First-principles data

| Crystal | Case | Method | Remark | Result |
|---|---|---|---|---|
| amorphous InGaZnO4 of low density (4.75 g/cm³) | O atom (bonded to 1 In, 2 Ga and 1 Zn at 1.83 to 2.35 Å), defect-free, quenched sample 7 | HSE06 on r²SCAN geometries | such values missed their lab check; a learned potential made the glass | quadrupole coupling C_Q of ¹⁷O -3.92 MHz |
| amorphous Ga-Zn oxide (Ga:Zn = 5:1) | O atom (bonded to 3 Ga; 4.00 Å from the defect) at interstitial H (charge -1; as H on metal; nearest metals Ga at 1.6 Å, Ga at 2.4 Å, Ga at 2.9 Å, Ga at 3.0 Å and Zn at 3.1 Å) | LAK on r²SCAN geometries | such values missed their lab check; a learned potential made the glass; usually not the lowest form at this charge; the sign means little, as η is near 1 | quadrupole coupling C_Q of ¹⁷O -4.67 MHz |
| In-Ga-Zn oxide (amorphous, 4:2:3 metal atomic ratio) | O atom (bonded to 3 In and 1 Zn at 1.94 to 2.28 Å), quenched sample no. 3, free of defects | HSE06 on r²SCAN geometries | such values missed their lab check; a learned potential made the glass | quadrupole coupling C_Q of ¹⁷O -1.39 MHz |
| amorphous In-Ga-Zn oxide (In:Ga:Zn = 2:1:1) | O atom (of a hydroxyl; neighbours In at 2.24 Å (which has 5 O), In at 2.35 Å (6 O), In at 2.48 Å (4 O); H at 0.968 Å; 0.97 Å from the defect) at interstitial H (charge -1; as a hydroxyl; nearest metals In at 2.7 Å, In at 2.8 Å, In at 2.9 Å, Ga at 2.9 Å and Ga at 2.9 Å) | DFT-r2SCAN | such values missed their lab check; a learned potential made the glass; metals trap two of the electrons, and in HSE06 such forms are almost never as stable as charge +1; includes a lasting rearrangement of the glass | quadrupole coupling C_Q of ¹⁷O -6.23 MHz; field-gradient asymmetry η 0.68 |